DFT results

Crystal  Symmetry  Case  Functional  Remark  Result
K3NaP2O6F2  P-3m1  electrons  HSE06 with spin–orbit coupling  -  thermopower at 600 K for a doping level of 1e+18 cm⁻³ -500 μV K⁻¹; thermopower at 600 K for a doping level of 1e+19 cm⁻³ -304 μV K⁻¹; thermopower at 600 K for a doping level of 1e+20 cm⁻³ -129 μV K⁻¹
hexagonal AlFeGd$_{3}$S$_{7}$  #173  -  r²SCAN and HSE06  -  peak electromechanical coupling k² of the shear thickness mode 4.4 %; max. e31,f (clamped film) 0.49 C/m2; energy-harvesting figure of merit FOM_max 1.7 GPa
Sc2(SO4)3  R-3c  electrons  HSE06 with spin–orbit coupling  The electrons are so heavy that they may hop rather than move in bands, which the calculation assumes  thermopower at 900 K for a doping level of 1e+18 cm⁻³ -867 μV K⁻¹; thermopower at 900 K for a doping level of 1e+19 cm⁻³ -669 μV K⁻¹; thermopower at 900 K for a doping level of 1e+20 cm⁻³ -471 μV K⁻¹; thermopower at 900 K for a doping level of 1e+21 cm⁻³ -275 μV K⁻¹
tetrataenite (NiFe)  -  temp. 300 K  r²SCAN  -  cubic anharmonicity of the forces at classical thermal amplitudes as a percentage of the harmonic term 13; Γ$_{4ph}$ as a percentage of Γ$_{total}$ for heat-carrying phonons 10; wave-like tunneling share of κ$_{L}$ in percent 0.00